Task: estimate the r2SCAN+rVV10 result for In5Se [No. 12].
Answer: bulk modulus K 37 GPa

Task: estimate the DD-r2SCANH with spin-orbit coupling result for lanthanum oxytelluride (La2O2Te) [No. 139].
Answer: energy by which the lowest direct gap exceeds the band gap with the DD-r2SCANH functional 0.18 eV

Task: estimate the r²SCAN result for Zn2CdPd3IrLi [No. 67].
Answer: crystal density 11.03 g/cm³, energy relative to the most stable decomposition products 99 meV per atom, cohesive energy (E_coh) 3.52 eV per atom and density of states at the Fermi level 0.21 per eV per atom

Q: What does r2SCAN+rVV10 give for Zn2Cd2Te3Se [No. 5]?
A: The net magnetic moment μ is 0.00 μB/atom.

Task: estimate the r²SCAN result for OsV [No. 221].
Answer: net magnetic moment μ 0.37 μB/atom

Task: estimate the HSE result for BeK2H4 [No. 62].
Answer: computed direct gap Eg^dir 5.97 eV

Q: What does r2SCAN+rVV10 give for GeTe3 [No. 164]?
A: The modulus of rigidity is 5 GPa and the Young's modulus (Y) is 16 GPa.

Q: What does r²SCAN give for HfPrO3F [No. 227] (remark: 4f moments left out)?
A: The net magnetic moment μ is 0.00 μB/atom.